Crystal, System, Method, min. Mo-Cl distance (centre to ligand) [Å], Maximum Mo–Cl distance (central atom to ligand) [Å], Mo–N separation [Å], Minimum Cl-Mo-Cl angle [degrees], Widest Cl–Mo–Cl angle [degrees], min ∠Cl-Mo-N [degrees]
gaseous MoCl5(NHMe), name: pentachloro(methylamido)molybdenum, ωB97X-D3(BJ), 2.266, 2.318, 1.917, 83, 171, 84
gaseous MoCl4(NH2)⁺, "singlet, cation of: amidotetrachloromolybdenum", ωB97X-D3(BJ), 2.177, 2.219, 1.889, 94, 164, 82